Q: What does r2SCAN+rVV10 give for MoO2Cl2 adsorbed on bare GaSb(110) (coverage 0.63 per nm², intact)?
A: The shortest bond from adsorbate Mo to surface Sb is 2.95 Å, the shortest bond from adsorbate O to surface Ga is 2.05 Å, the largest change in Mo-Cl bond length on adsorption is 0.229 Å and the largest change in Mo-O bond length on adsorption is 0.072 Å.